Compound	Theory	Result
P42/mnm TiO2(110) on R-3m CuInO2(01-12)	r2SCAN+rVV10	closest atomic contact across the interface 2.02 angstrom
Cmcm CaAg(010) on I-42d CuAlS2(110)	r2SCAN+rVV10	closest atomic contact across the interface 2.63 angstrom; interface dipole potential -1.85 eV
orthorhombic Cu₂GeTe₃(010) deposited on cubic GaSb(110)	r2SCAN+rVV10	closest atomic contact across the interface 2.53 angstrom; interface dipole potential -0.03 eV
hexagonal AuSn(0001) deposited on SiO₂(110) (I4̄2d)	r2SCAN+rVV10	closest atomic contact across the interface 2.08 angstrom
rock-salt InTe(100) deposited on cubic ZnSe(110)	r2SCAN+rVV10	closest atomic contact across the interface 2.78 angstrom; interface dipole potential -0.54 eV
CsCl-type LiTl(100) deposited on hexagonal ZnO(112̄0)	r2SCAN+rVV10	closest atomic contact across the interface 1.80 angstrom; interface dipole potential -1.50 eV
hexagonal V₂AlC(0001) deposited on half-Heusler ZrCoBi(110)	r2SCAN+rVV10	closest atomic contact across the interface 2.41 angstrom; interface dipole potential 1.28 eV
cubic TmAu(110) deposited on cubic ZnSe(110)	r2SCAN+rVV10	closest atomic contact across the interface 2.52 angstrom; interface dipole potential -0.81 eV